DFT-PBE predicts that chalcopyrite AgAlTe2 has a formation energy of -0.36 eV per atom.
DFT-PBE gives HfCo2Si in P4/mmm (remark: doubtful: it includes the strain energy of another functional's geometry) a formation energy of -0.44 eV per atom.
DFT-PBEsol gives TiWN in P3m1 (remark: doubtful: it includes the strain energy of another functional's geometry) a formation energy of -0.91 eV per atom.
DFT-PBEsol gives Ba2SrNb3O9 in P-3m1 a formation energy of -2.96 eV per atom.
DFT-PBE predicts that IrPd3 in Pm-3m has a formation energy of 0.14 eV per atom.
PET-OMat-S (machine-learned potential) predicts that OsRhAl2 in Fm-3m has a formation energy of -0.76 eV per atom.
DFT-PBE predicts that CdZnSeTe in R3m has a formation energy of -0.55 eV per atom.
SevenNet-0 (machine-learned potential) gives Al3Ga3As4Sb2 in Cm a formation energy of -0.33 eV per atom.
WC predicts that CaPbTi2O6 in Pmm2 has a formation energy of -2.81 eV per atom.
DFT (LDA) predicts that TaSiAs in P4/nmm (remark: doubtful: it includes the strain energy of another functional's geometry) has a formation energy of -0.58 eV per atom.
MACE-MPA-0+D3(BJ) (machine-learned potential) gives GaAlAs2 in P3m1 a formation energy of -0.37 eV per atom.
r2SCAN+D4 predicts that MgCd3Zn2O6 in P3m1 (remark: doubtful: it includes the strain energy of another functional's geometry) has a formation energy of -1.61 eV per atom.
DFT-PBE gives Ga4Al2SbPAs4 in C2 (remark: doubtful: it includes the strain energy of another functional's geometry) a formation energy of -0.35 eV per atom.
PBE+D3 gives Ba3Sr2CdO6 in Pmmm (remark: doubtful: it includes the strain energy of another functional's geometry) a formation energy of -2.31 eV per atom.
PET-MAD-S 1.6 (machine-learned potential) predicts that InAlCTe in R3m has a formation energy of 0.11 eV per atom.
PET-OMat-S+D3(BJ) (machine-learned potential) gives Ba2CdAs2 in Cmc21 a formation energy of -0.92 eV per atom.
DFT-PBEsol gives Zn3Cd2S4Se in Cm a formation energy of -0.70 eV per atom.
PET-OMat-S (machine-learned potential) gives HfZrC2 in Pmmn a formation energy of -0.96 eV per atom.
DFT (LDA) gives Sb2AsPO8 in Pm (remark: doubtful: it includes the strain energy of another functional's geometry) a formation energy of -1.82 eV per atom.
PET-OMAD-S (machine-learned potential) gives Ta2Nb4C3 in C2/m a formation energy of -0.58 eV per atom.
DFT-PBEsol gives TiAsCl in P3m1 (remark: doubtful: it includes the strain energy of another functional's geometry) a formation energy of -0.95 eV per atom.
SevenNet-0+D3(BJ) (machine-learned potential) predicts that Sb2S3 in Pnma has a formation energy of -0.40 eV per atom. Measurements on it find a formation enthalpy of -151.4 kJ/mol (stibnite, 298.15 K).
DFT (r2SCAN) gives Ti3AlN4 in P3m1 a formation energy of -1.49 eV per atom.
r2SCAN+rVV10 gives scheelite-type ZrSiO4 a formation energy of -3.43 eV per atom. When ZrSiO4 (zircon, I41/amd) is measured, the formation enthalpy is -2034.2 kJ/mol (298 K).
rSCAN gives KNa3Ag8S6 in Cm (remark: doubtful: it includes the strain energy of another functional's geometry) a formation energy of -0.53 eV per atom.
PBEsol+D3(BJ) predicts that AlInGa2O6 in Cm (remark: doubtful: it includes the strain energy of another functional's geometry) has a formation energy of -2.03 eV per atom.
DFT (LDA) gives ZnWO4 in C2/c a formation energy of -2.27 eV per atom. Experimentally, ZnWO4 (P2/c) has a formation enthalpy of -1235 kJ/mol (298 K).
PBEsol+D3(BJ) gives Ge2PbSiN4O2 in P1 a formation energy of -0.65 eV per atom.
PET-OMat-S (machine-learned potential) predicts that L12 TiZn3 in Pm-3m has a formation energy of -0.21 eV per atom.
DFT-PBE predicts that Sc4AlInN6 in Cm (remark: doubtful: it includes the strain energy of another functional's geometry) has a formation energy of -1.33 eV per atom.
MACE-MPA-0 (machine-learned potential) predicts that InGa4P5 in R3m has a formation energy of -0.37 eV per atom.
DFT-PBEsol gives Y3ScIn2N6 in Pmmm a formation energy of -1.19 eV per atom.